| Crystal | Space group | System | Functional | Result |
|---|---|---|---|---|
| inverse perovskite rubidium auride oxide (100) surface | - | - | r²SCAN | surface energy γ 0.2 J/m^2 |
| CaMoO₃ | Pbcm, no. 57 | - | r2SCAN+rVV10 | max. atomic moment 0.84 μ_B; μ0M 0.00 T; magnitude of the spin polarization at the Fermi level 0.00 %; magnetic energy difference ΔE = E_other − EFM (lowest-energy other order) -99 meV per magnetic atom |
| NaAlPo₂ | I4̄2d, no. 122 | - | r²SCAN | volume per atom 37 Å³ per atom |
| ScS₂ | P2, no. 3 | - | r2SCAN+rVV10 | volumetric mass density 2.75 g/cm³; formation energy with respect to competing phases 73 meV atom⁻¹; cohesive energy 5.23 eV per atom |
| Ti₂O₃ (titanium(III) oxide) | C2/m, no. 12 | - | r2SCAN+U | formation energy with respect to competing phases 13 meV atom⁻¹ |
| In2SnO5 | P1 | - | r2SCAN+rVV10 | calculated smallest valence-to-conduction band separation at the same k-point 1.72 eV |
| BeMnAl₂O₆ | Pnma, no. 62 | - | HSE | max. atomic moment 2.54 μ_B; μ0M 0.00 T; magnetic energy difference ΔE = E_other − EFM (lowest-energy other order) -2 meV per magnetic atom |
| Cu₃As₂ | Ibam, no. 72 | - | r2SCAN+rVV10 | formation energy from the elements 0.0 eV per atom |
| ZnCrTe₂ | I4̄2d, no. 122 | - | r2SCAN+rVV10 | max. atomic moment 3.68 μ_B; μ0M 0.40 T; magnitude of the spin polarization at the Fermi level 100 %; magnetic energy difference ΔE = E_other − EFM (lowest-energy other order) 42 meV per magnetic atom |
| Zr₄As₄F₇ | C2/m, no. 12 | non-spin-polarized | r2SCAN+rVV10 | formation energy from the elements -2.7 eV per atom |
| Sn₄C | P2₁/m, no. 11 | - | r²SCAN | volumetric mass density 5.27 g/cm³; formation energy with respect to competing phases 64 meV atom⁻¹; cohesive energy 4.07 eV per atom; DOS at EF 0.09 per eV per atom |
| CoGeNS₂ | P3̄m1, no. 164 | - | r2SCAN+rVV10 | formation energy from the elements -0.3 eV per atom |